Within r2SCAN+rVV10//rev-vdW-DF2, RuH(PF3)* dissociation to Ru(PF3)* + H* at the (0001) surface of ruthenium (remark: the same calculation in rev-vdW-DF2 missed its lab check; a bond is so stretched that an adsorbate may be little more than its pieces; a ligand is bound by another atom than usual) is found to have an activation barrier from the adsorbed reactant of 0.19 eV.
H atom transfer from adsorbed CH2N to the Si-terminated CoSi2(111) surface, leaving HCN* was studied in RPBE//rev-vdW-DF2, where its activation barrier from the adsorbed reactant equals 1.31 eV.
CH2CH(CH2)O* dissociation to CH2CHCH2* + O* at the (111) surface of iridium was studied in optB88-vdW//rev-vdW-DF2 (remark: the same calculation in rev-vdW-DF2 missed its lab check), where its activation barrier from the adsorbed reactant equals 1.10 eV.
Within r2SCAN+rVV10//rev-vdW-DF2, CH2OH* → CH2* + OH* on Co(0001) (remark: the same calculation in rev-vdW-DF2 missed its lab check) is found to have an activation barrier from the adsorbed reactant of 0.61 eV.
Within rev-vdW-DF2, loss of the N(CH3)2 ligand from W(N(CH3)2)* to the W(110) surface, leaving W* (remark: this method missed its lab check) is found to have an activation barrier from the adsorbed reactant of 0.60 eV.
Within RPBE//rev-vdW-DF2, the carbon-depositing step CCCCC* → CCCC* + C* on mixed nickel/silicon-terminated NiSi(111) (remark: the surface itself rearranges) is found to have an activation barrier from the adsorbed reactant of 1.98 eV.
Within rev-vdW-DF2, the reaction Al(CH3)BrCl* → Al(CH3)Cl* + Br* on Al/Sc-terminated Al3Sc(111) (remark: this method missed its lab check) is found to have an activation barrier from the adsorbed reactant of 0.07 eV and an energy of the transition state relative to the gas-phase reactant of -1.78 eV.
SiHF* dissociation to SiH* + F* at the (111) surface of molybdenum was studied in optB88-vdW//rev-vdW-DF2 (remark: the same calculation in rev-vdW-DF2 missed its lab check), where its activation barrier from the adsorbed reactant equals 0.20 eV.
the reaction CCHCHC* → 2 CHC* on Ni(111) was studied in rev-vdW-DF2 (remark: this method missed its lab check), where its activation barrier from the adsorbed reactant equals 1.38 eV.
H atom transfer from adsorbed CH2NH2 to the Al-terminated Al3Ta(110) surface, leaving CHNH2* was studied in RPBE//rev-vdW-DF2, where its activation barrier from the adsorbed reactant equals 1.77 eV.
Within optB88-vdW//rev-vdW-DF2, the dissociation step *CH3NCH → *CH3 + *HCN on the (0001) facet of Ti5Si3 terminated by both Si and Ti (remark: the same calculation in rev-vdW-DF2 missed its lab check; the program warned about an electronic state) is found to have an activation barrier from the adsorbed reactant of 1.08 eV.
the reaction MoOCl4* → MoCl4* + O* on Si-terminated hexagonal MoSi2(10-11) was studied in r2SCAN+rVV10//rev-vdW-DF2 (remark: the same calculation in rev-vdW-DF2 missed its lab check; it probably has a faster way to split; only an estimate, as no saddle converged; further bonds break past the saddle), where its activation barrier from the adsorbed reactant equals 0.81 eV and its energy of the transition state relative to the gas-phase reactant equals -3.03 eV.